The neutral point defect Mn_Ni in orthorhombic MnNiF4 (Cmmm) (24 atoms per supercell, pure elements as reference) was studied in r2SCAN+rVV10 (remark: doubtful: it includes the strain energy of another functional's geometry), where its formation energy E_f equals -1.89 eV.